[r2SCAN+U] GdNi2O4 (C2/c): energy above hull = 118 meV/atom, density = 7.22 g/cm³
[HSE] Ba3LaHf2O9 (P-3m1): computed band gap = 0.00 eV
[r²SCAN] La3Ni6Zn5 (Immm): mean Bader charge (La) = 1.36 e, mean Bader charge (Ni) = -0.50 e, mean Bader charge (Zn) = -0.22 e
[r2SCAN+rVV10] BaTaSe3 (P6_3/mmc): states at the Fermi level per eV per atom of its element (Ba 5d) = 0.15, states at the Fermi level per eV per atom of its element (Ta 5d) = 0.73, states at the Fermi level per eV per atom of its element (Se 4p) = 0.11
[r2SCAN+rVV10 shifted to the HSE06 gap] YbRe2O8 (P-3m1): computed onset above band gap = 0.03 eV, onset of direct absorption at 10 per μm = 1.25 eV, direct absorption at 589 nm = 37 per μm, efficiency of an ideal solar cell 0.5 μm thick by direct absorption = 26.2 %
[r²SCAN] Ca2Rh2In3 (C2/m): states at the Fermi level per eV per atom of its element (Ca 3d) = 0.23, states at the Fermi level per eV per atom of its element (Rh 4d) = 0.37, states at the Fermi level per eV per atom of its element (In 5s) = 0.057, states at the Fermi level per eV per atom of its element (In 5p) = 0.39
[r2SCAN+rVV10] CsCoZrSe3 (P21/m): band centre from the valence band top (filled shells, Se 4p) = -3.24 eV
[r²SCAN] PuZn2 (Fd-3m): nearest neighbours (Zn–Zn) = 2.71 Å, nearest neighbours (Pu–Zn) = 3.18 Å